{"compound": "antifluorite dimagnesium stannide", "method": "DFT (PBEsol)", "lowest ω_opt(Γ) (< 0 if imaginary) [cm⁻¹]": 190.8}
{"compound": "ZnFe3S4", "space_group": "P-43m", "method": "WC", "remark": "not the ground state; doubtful", "lowest ω_opt(Γ) (< 0 if imaginary) [cm⁻¹]": 100.3}